First-principles data

formula, symmetry, case, functional, remark, result
Ca2Au4Ga3Sn, P-4m2, -, r²SCAN, -, D(E) averaged from about 0.4 eV below to about 0.4 eV above E_F 0.380 states/eV per atom
Sc6Ir5Pt, Cmmm, "neutral Sc vacancy defect (Vac_Sc) (next to 7 Ir, 1 Pt and 6 Sc), periodic cell with 36 atoms", r²SCAN, -, average outward breathing displacement of the defect's nearest neighbours -0.023 Å; largest displacement magnitude among host-lattice atoms 0.151 Å
c-zirconium(IV) nitride, I-43d, "substitutional Ni on the Zr site (Ni_Zr), 1/12 substitution", PBEsol, -, a-axis lattice constant 6.694 Å; mean distance between the dopant and its 8 nearest neighbours 2.330 Å; ΔV/V (per-atom volumes) -0.399 %
ordered Zr1.5Ti0.5TaGe2, Amm2, -, PBEsol+DMFT, -, maximum long-time d-shell magnetic moment in the paramagnetic phase 0.085 Bohr magnetons; largest equal-time local magnetic moment of any d shell 1.611 Bohr magnetons; ratio of the quasiparticle effective mass to the band mass 1.030
CoNi3Cu2, P-3m1, -, EAM (force field), -, modulus of rigidity (Hill average) 74.97 GPa; Young's modulus (Voigt–Reuss–Hill average) 193.9 GPa; C11 282.5 GPa; C12 106.8 GPa; C13 81.92 GPa; C33 299.2 GPa
Ge4Se5O3, P1, -, PBEsol, doubtful, direction-averaged hole mass m_h (harmonic mean) 0.850 m_e
full-Heusler ScPd2Sn, -, "(1 1 0) slab, 11.5 Å thin film", optB88-vdW, -, work function φ 4.05 eV
D019 WIr3, -, "substitutional Pd on the Ir site (Pd_Ir), 1/18 substitution", r²SCAN, -, D(E) averaged from about 0.4 eV below to about 0.4 eV above E_F 0.572 states/eV per atom